DFT results

Crystal, Space group, System, Method, Result
In5AlAs4P2, P1, -, PET-OMAD-S (machine-learned potential), heat of formation -0.24 eV atom⁻¹
YAu2GaAl, P4/nmm, "neutral Al monovacancy, periodic cell with 30 atoms", LDA, density of states within about 0.4 eV of the Fermi energy 0.513 states/eV per atom
Al8P5BiAs2, Pm, -, HSE06, heat of formation -0.58 eV atom⁻¹
V5W4Ru, P4/mmm, -, PBEsol, lowest zone-center optical phonon frequency (negative if imaginary) 51.60 cm⁻¹
LiNbIrAl, F-43m, "(110) surface plane, 6.5 Å thin film", PBEsol, electron work function 3.79 eV
Ba2Zn4AlSn3, P-4m2, -, r2SCAN, a 4.631 angstrom; lattice parameter c 11.48 angstrom; ρ_calc 6.200 g cm⁻³; ⟨dNN⟩ 2.901 angstrom; average bond length from Ba to its 16 closest atoms 3.617 angstrom
Ga5AlAs6, P31m, "neutral As vacancy (site 1 of 3), 36-atom cell", LDA, calculated largest gap near EF 0.263 eV; calculated highest occupied to lowest unoccupied eigenvalue gap 0.000 eV
Hf3NbN4, R-3m, "substitutional Bi impurity at the Nb site, 1-in-4 replacement", rev-vdW-DF2, density of states within about 0.4 eV of the Fermi energy 0.323 states/eV per atom